Simulation summary

compound	symmetry	case	method	remark	specific surface energy [J/m^2]
Ca5CuPb3	P63/mcm	(10-11)-oriented surface	PBEsol	-	0.69
Mg2Mn(PO4)2	P21/c	(11-3) surface	r²SCAN+U	perhaps lowered by a distortion	0.81
SrCd3O4	Imm2	(001)-oriented surface	r2SCAN	-	0.75
HfTaRe2	Fm-3m	(331)-oriented surface	r2SCAN	-	3.33
YAlO3	Pnma	(100) surface	r2SCAN	-	1.81
calcium ferrite	Cmcm	(131)-oriented surface	r2SCAN	-	0.98
KCo4Sb12	Im-3	(301)-oriented surface, no spin	PBEsol	-	0.96
RaSrZr2O6	P4/mmm	(110)-oriented surface	r2SCAN	-	1.29
V5B6	Cmmm	(081)-oriented surface	r2SCAN	-	3.59
HfZn	Pm-3m	(100)-oriented surface	r²SCAN+rVV10	-	2.34
α-PbO2-type calcium chloride	-	(111)-oriented surface	r2SCAN	-	0.31
Sc5Te3	P63/mcm	(0001)-oriented surface	r²SCAN+rVV10	-	0.92